compound; symmetry; system; theory; remark; result
Cs4SnPbSb4; I222; -; r²SCAN; -; enthalpy of formation -0.49 eV atom⁻¹
ordered AlP0.25As0.75; P-4m2; under biaxial strain of +3% in the (001) plane; r²SCAN; -; lattice strain perpendicular to the (001) planes -2.980 %
MgZn5O6; P-3m1; ε_[0001] = +0.5%, uniaxial; GGA-PBEsol; doubtful; ε_s 23.3
Zr2Ag3; P4/nmm; -; LDA; -; DOS near E_F (about ±0.2 eV) 0.643 states/eV per atom
V2Ga; I4/mmm; -; r²SCAN; -; volume 13.7 A^3/atom
TiTa3Si2; Fmm2; under biaxial strain of +1% in the (001) plane; optB88-vdW; -; DOS near E_F (about ±0.2 eV) 0.632 states/eV per atom
Fe2Ni2Ga; R-3m; on the lattice of Fe2Ni2Al; r²SCAN; without LO-TO splitting; highest-frequency Γ mode without LO–TO splitting 260 cm^-1
ordered Cs0.5Rb0.5YO2; P-6m2; in the unit cell of CsRbLa2O4; r²SCAN; -; "average nearest-neighbor distance ⟨d_NN⟩ 2.600 angstrom; average of the 6 shortest interatomic distances from the Y site 2.420 angstrom"
gamma-TiCu; -; under biaxial strain of +1.2% in the (100) plane; GGA-PBEsol; -; calculated band-gap energy 0.00 eV
CaH4S2Br2; C2/m; -; r²SCAN; -; reciprocal of the direction-averaged inverse hole effective mass 1.291 mₑ
SrAg5; F-43m; at 1.5 GPa; HSE06; without LO-TO splitting; highest-frequency Γ mode without LO–TO splitting 212 cm^-1
Sc3Ru2In3; P-62m; -; r2SCAN+D3(BJ)+SOC; -; DOS near E_F (about ±0.2 eV) 0.638 states/eV per atom
Mo6AlGe; Pm-3; -; GGA-PBEsol; -; DOS near E_F (about ±0.2 eV) 0.484 states/eV per atom
Cu2ZnSnSe3S; Cm; -; HSE06; -; volume 22.6 A^3/atom
AgCa2GaTe4; I-42m; -; HSE06; -; "calculated minimum vertical band gap 2.201 eV; reciprocal of the direction-averaged inverse hole effective mass 2.239 mₑ"
ordered Ga0.75Al0.25P0.5Sb0.5; Cmm2; -; GGA-PBEsol; without LO-TO splitting; highest-frequency Γ mode without LO–TO splitting 388 cm^-1
CuAgCdSnSe4; I-4; -; PET-OMat-S (machine-learned potential); -; "Hill shear modulus 15.92 GPa; E_Hill 43.04 GPa; elastic stiffness constant C11 61.52 GPa; elastic stiffness constant C12 43.57 GPa; elastic stiffness constant C13 41.70 GPa; elastic stiffness constant C33 59.87 GPa"
BaAg2SnS4; I222; -3.6% uniaxial strain along [010]; r²SCAN; -; "strain energy 3.187 meV atom⁻¹; longitudinal stress in uniaxial tension (+) or compression (−) -1.136 GPa"
CaPdAl6; P4/mmm; -; HSE06; -; volume 19.3 A^3/atom
Sc2O; P63mc; -; GGA-PBEsol; -; volume 15.2 A^3/atom
K4CdP2; R-3m; -; PET-OMAD-S (machine-learned potential); -; volume 35.0 A^3/atom
Sc4Ti2MgZnN2; I4/mmm; -; LDA; -; DOS near E_F (about ±0.4 eV) 0.696 states/eV per atom
As3PTe6; Pm; -; BEEF-vdW; without LO-TO splitting; highest-frequency Γ mode without LO–TO splitting 275 cm^-1
TiNbSi4; P-1; -; r²SCAN; -; average distance between Ti and its 10 nearest neighbours 2.677 angstrom
Ba2Cd3AgGe4; C222; -; LDA; doubtful: it includes the strain energy of another functional's geometry; enthalpy of formation -0.44 eV atom⁻¹
AgCu2PSe4; I-42m; -; r²SCAN; -; calculated band-gap energy 0.53 eV
BeS; P42/mnm; under biaxial strain of +1.5% in the (001) plane; r²SCAN; without LO-TO splitting; highest-frequency Γ mode without LO–TO splitting 609 cm^-1
YNiGe2; Amm2; -; r²SCAN; -; "density ρ 6.002 g/cm^3; average nearest-neighbor distance ⟨d_NN⟩ 2.441 angstrom; unit cell dimension a 4.059 angstrom; cell length b 6.107 angstrom; unit-cell parameter c 6.537 angstrom; mean first-shell distance at the Ge site 2.243 angstrom"
SrMgGa2; Fm-3m; -; GGA-PBEsol; -; "v_L (polycrystal) 3.549 km s⁻¹; transverse sound velocity v_t of the polycrystalline aggregate 1.672 km s⁻¹; Θ_D (elastic) 197.5 K"
TiCoAl; I4mm; ε_[001] = -1%, uniaxial; GGA-PBEsol; -; "DOS near E_F (about ±0.2 eV) 0.948 states/eV per atom; Fermi-surface average of v_F 2.255 10⁵ m/s; direction-averaged Drude plasma frequency 3.439 eV; intraband plasma energy for polarisation parallel to the basal plane 3.318 eV; intraband plasma frequency ω_p (E ∥ c) 3.670 eV; direction-averaged ρλ 12.31 10⁻¹⁶ Ω m²"
Y2C electride; R-3m; -; PET-OMat-S (machine-learned potential); without LO-TO splitting; highest-frequency Γ mode without LO–TO splitting 376 cm^-1
Cs2TeO4; I4/mmm; -; MACE-MPA-0 (machine-learned potential); -; lowest zone-center optical phonon frequency (negative if imaginary) 69.60 cm^-1